Computed values

## V_Mo vacancy in freestanding 1L-MoS2 (2H phase) at biaxial strain ε = +2% (tensile)
HSE06 results
remark: such values missed their lab check
acceptor ionization energy (0/1-): 0.94 eV
transition level ε(0/1-) measured down from the CBM: 0.81 eV
(0/-1) transition level referenced to vacuum: -5.34 eV
transition level ε(1-/2-) measured from the VBM: 1.94 eV
transition level ε(1-/2-) measured down from the CBM: -0.18 eV
(-1/-2) transition level referenced to vacuum: -4.34 eV

## bare Ru(0001) surface, reaction HfCp2Cl2 → Hf(C5H5)2Cl* + Cl* (HfCp2Cl2 = dichlorobis(cyclopentadienyl)hafnium) at a full inhibitor layer of aniline (bound by aniline → C6H6N* + ½ H2; 1.9 per nm²), less one molecule per cell,, 1.57 nm² cell
r2SCAN+rVV10 results
remark: not checked against measurements
reaction energy to the adsorbed products, relative to the separated reactants: -2.19 eV

## (3-aminopropyl)triethoxysilane adsorbed on TiN(111), with a full layer of NH in the places of the next N, coverage 0.68 per nm², intact
r2SCAN+rVV10 results
remark: an idealized termination
substrate deformation energy E_def,sub: 0.05 eV
E_def(adsorbate): 0.01 eV
interaction energy of the deformed adsorbate and surface: -1.00 eV
adsorption energy contribution from nonlocal vdW correlation: -0.70 eV

## step in which adsorbed MoI4 and adsorbed SiI3 react to give adsorbed MoI3 and adsorbed SiI4 on Si-terminated tetragonal MoSi2(112)
harmonic transition-state theory on rev-vdW-DF2 results
remark: this method missed its lab check on barriers; an adsorbate has partly split; close to its periodic image, so may depend on the cell's size; only an estimate, as no saddle converged
log10 kb (s⁻¹ per site, unit coverages) at 300 °C: -5.2

## RuAl (Pm-3m), step along [001] on the (110) surface, unreconstructed, one layer high, from the vicinal (210) surface with terraces 6.3 Å wide, lowest-energy edge termination in PBEsol at midway chemical potentials, whose least coordinated atom is Al with 8 neighbours, with 0.5 more Al atoms per period than the crystal and its terraces would have, for the Al atom with 11 neighbours within 3.09 Å
PBEsol results
atomic shift from the bulk-truncated position perpendicular to the vicinal plane (positive toward the vacuum): -0.02 Å
average change from bulk in the lengths of bonds to neighboring atoms: -0.4 %

## amorphous Si2N2O with NH2, OH and NH surface densities of 1.7, 3.4 and 3.4 nm⁻², respectively, etch step (*NH)(*O)SiF2 + HF(g) + H2O(g) → (*O)SiF3···*NH2 + H2O(g) (HF adding across the Si-N back bond, with H2O as the proton's relay; once the site has reacted with 1 HF), at the Si that starts bonded to F at 1.58, F at 1.60, O at 1.62 and N at 1.68 Å, 1.18 nm² cell
r2SCAN+rVV10 results
remark: one patch of a glass that a learned potential made; one site of one small amorphous model; the surface is metastable, as it has a lower form
Si-F distance at the transition state (a bond that the reaction forms): 1.88 Å
O-H distance at the transition state (a bond that the reaction forms): 1.07 Å
N-H distance at the transition state (a bond that the reaction forms): 1.59 Å
fluorine–hydrogen separation in the transition state for the bond that breaks: 1.36 Å
oxygen–hydrogen separation in the transition state for the bond that breaks: 1.07 Å
TS imaginary frequency (lower bound): 335 cm⁻¹

## the reaction SiI3OC(CH3)(CHC(CH3)(O))* → acac* + SiI3* on Ni/Si-terminated NiSi(111), acac: acetylacetonate
rev-vdW-DF2 results
remark: this method missed its lab check; only an estimate, as no saddle converged
saddle-point energy with respect to the gaseous reactant: -1.85 eV

## an isolated pair of neutral N and Os atoms, lowest electronic state found, head-on collision, by centre-of-mass energy
scalar-relativistic PBE0 results
remark: not checked against measurements
closest-approach distance at 300 eV: 0.663 Å
closest-approach distance at 1000 eV: 0.4636 Å
closest-approach distance at 3000 eV: 0.3128 Å